hybrid DFT (HSE06) predicts that the (100) face of tetragonal MgTl2SiSe4 in I-42m, tetragonal (film thickness 11.9 Å) has a surface energy per unit area of 0.14 J m⁻². DFT (r2SCAN) gives the (110) face of cubic RbBaHgBi in F-43m, cubic (film thickness 11.9 Å) a surface energy per unit area of 0.31 J m⁻². DFT (r2SCAN) gives the (110) face of cubic MnRhTe in F-43m, cubic (film thickness 6.4 Å) (remark: doubtful: it includes the strain energy of another functional's geometry) a surface energy per unit area of 0.93 J m⁻². hybrid DFT (HSE06) predicts that the (110) face of cubic TaFe in Pm-3m, cubic (film thickness 8.6 Å) (remark: doubtful: it includes the strain energy of another functional's geometry) has a surface energy per unit area of 2.83 J m⁻². DFT (PBEsol) predicts that the (110) face of cubic MgYCu2 in Fm-3m, cubic (film thickness 9.3 Å) has a surface energy per unit area of 1.18 J m⁻². DFT (r2SCAN) gives the (110) face of cubic Cs2TcBr6 in Fm-3m, cubic (film thickness 14.8 Å) a surface energy per unit area of 0.13 J m⁻². DFT (PBEsol) gives the (110) face of tetragonal IrCoAl2 in P4/mmm, tetragonal (film thickness 10.3 Å) a surface energy per unit area of 2.29 J m⁻². hybrid DFT (HSE06) predicts that the (100) face of tetragonal AuAg2In in I4/mmm, tetragonal (film thickness 8.2 Å) (remark: doubtful: it includes the strain energy of another functional's geometry) has a surface energy per unit area of 0.90 J m⁻². DFT (LDA) gives the (11-20) face of hexagonal SrCuAs in P63/mmc, hexagonal (film thickness 6.3 Å) (remark: doubtful: it includes the strain energy of another functional's geometry) a surface energy per unit area of 1.10 J m⁻². hybrid DFT (HSE06) gives the (110) face of tetragonal Ti4Al5 in I4/mmm, tetragonal (film thickness 18.3 Å) (remark: doubtful: it includes the strain energy of another functional's geometry) a surface energy per unit area of 1.96 J m⁻². MACE-MPA-0 (machine-learned potential) predicts that the (010) face of orthorhombic TaFeGe in Pnma, orthorhombic (film thickness 5.7 Å) has a surface energy per unit area of 2.26 J m⁻². DFT (r2SCAN) predicts that the (100) face of tetragonal RhCu2In in I-4m2, tetragonal (film thickness 3.9 Å) has a surface energy per unit area of 1.47 J m⁻².